* AsTe (No. 2): r2SCAN+rVV10 energy of formation 0.08 eV per atom
* CCe4S3 (No. 13): r²SCAN energy of formation -1.86 eV per atom